| Compound | Space group | Functional | Remark | Result |
|---|---|---|---|---|
| trigonal SrPbCd2O2S2 | P3m1, no. 156 | r2SCAN+rVV10 | doubtful | direction-averaged hole mass mh (harmonic mean) 3.901 m0 |
| tetragonal KLiMgTe2 | I-4m2, no. 119 | WC | - | direction-averaged hole mass mh (harmonic mean) 0.657 m0 |
| monoclinic RbTlSb2S4 | C2, no. 5 | r2SCAN | - | direction-averaged hole mass mh (harmonic mean) 0.702 m0 |
| monoclinic Hf2TiS5Se | Cm, no. 8 | LDA | - | direction-averaged hole mass mh (harmonic mean) 0.267 m0 |
| tetragonal Zr2N2O | I4/mmm, no. 139 | PBEsol | doubtful | direction-averaged hole mass mh (harmonic mean) 0.741 m0 |
| monoclinic Ca6SeTe5 | C2/m, no. 12 | PBEsol | - | direction-averaged hole mass mh (harmonic mean) 0.317 m0; Hill shear modulus 26.67 GPa; aggregate Young's modulus Y (VRH) 66.04 GPa; VRH Poisson's ratio 0.238; polycrystalline longitudinal elastic wave velocity vl 4.201 km s⁻¹; vt (polycrystal) 2.463 km s⁻¹ |
| cubic Na4BaSr3As4 | P-43m, no. 215 | HSE06 | doubtful | direction-averaged hole mass mh (harmonic mean) 1.506 m0 |
| AgPO3 | C2/m | r2SCAN | - | direction-averaged hole mass mh (harmonic mean) 1.142 m0 |
| rhombohedral Al5P2As2N | R3m, no. 160 | r2SCAN | - | direction-averaged hole mass mh (harmonic mean) 0.335 m0 |
| trigonal Zn6SSe5 | P3m1, no. 156 | r2SCAN | - | direction-averaged hole mass mh (harmonic mean) 0.364 m0 |
| trigonal HgCd5S3Se3 | P3m1, no. 156 | PBEsol | doubtful: the gap is so narrow that the bands may be inverted | direction-averaged hole mass mh (harmonic mean) 0.124 m0 |
| rhombohedral Al3PO7 | R3m, no. 160 | BEEF-vdW | - | direction-averaged hole mass mh (harmonic mean) 3.029 m0; Hill shear modulus 86.79 GPa; aggregate Young's modulus Y (VRH) 222.2 GPa; second-order elastic constant C11 283.5 GPa; second-order elastic constant C12 104.8 GPa; second-order elastic constant C13 106.5 GPa |